formula; space group; case; functional; energy relative to the unstrained cell [meV/atom]; uniaxial stress, positive in tension [GPa]
Mg2BeZn2Te5; I-4m2; -0.8% uniaxial strain along [110]; r²SCAN; 0.224; -0.264
COTe; #160; uniaxial strain ε = +2% along [112̄0]; vdW-DF-cx; 0.046; 0.136